Task: estimate the r2SCAN result for ordered Ba₂.₅Ca₀.₅SrTa₂O₉ in P6̄, hexagonal.
Answer: ρ 6.495 g/cc, mean nearest-neighbour (NN) spacing 2.126 Å, lattice constant a 6.040 Å, c lattice constant 15.49 Å, average nearest-neighbor distance around Ba (CN = 6) 2.781 Å and average nearest-neighbor distance around Ca (CN = 6) 2.735 Å

Q: What does r2SCAN give for SrMg₃SnN₄ (strontium magnesium tin nitride) in Cm, monoclinic (+1.5% biaxial strain in the (001) plane)?
A: The lowest Γ-point phonon frequency excluding acoustic modes (imaginary reported as negative) is 60.48 cm-1.

Task: estimate the r2SCAN+D3(BJ) result for HfNb₂S₆ (hafnium niobium sulfide) in P3̄1m, trigonal.
Answer: volume 20 Å3/atom

Task: estimate the PBEsol result for intermetallic LiAgZnIn in F4̄3m, cubic.
Answer: E_form -0.2 eV/atom

Task: estimate the LDA result for ZnInAlSe₂S₂ in C2, monoclinic.
Answer: highest phonon frequency at q = 0 for the cell used in the calculation 439.0 cm-1

Task: estimate the LDA result for ordered Ba₀.₅Ca₀.₅ in Fd3̄m, cubic (on the lattice of BaSr) (remark: doubtful).
Answer: mean Fermi velocity ⟨vF⟩ 1.760 10⁵ m/s

Q: What does PBEsol give for ScCuTe2 in P-421m?
A: The lowest Γ-point phonon frequency excluding acoustic modes (imaginary reported as negative) is 56.62 cm-1.

Q: What does PBEsol give for AlPS2Se2 in P1?
A: The εs is 9.

Task: estimate the PBEsol result for WTiSi₂C₄ in P3m1, trigonal (remark: without LO-TO splitting).
Answer: highest Γ-point phonon frequency 843 cm-1

Task: estimate the PBEsol result for In6N2P3As in P3m1.
Answer: single-crystal elastic constant C44 25.27 GPa, νH 0.327, empirically estimated Vickers hardness 4.379 GPa, isotropic aggregate VP 4.535 km s⁻¹, polycrystalline shear wave velocity 2.298 km s⁻¹ and θD from the mean sound velocity 272.5 K

Task: estimate the HSE06 result for CoNi3Al2 in P2/m (remark: doubtful).
Answer: volume 12 Å3/atom

Task: estimate the PET-OMAD-S (machine-learned potential) result for Na2InYI6 in R3 (on the lattice of Na2InBiI6).
Answer: lowest Γ-point phonon frequency excluding acoustic modes (imaginary reported as negative) 29.19 cm-1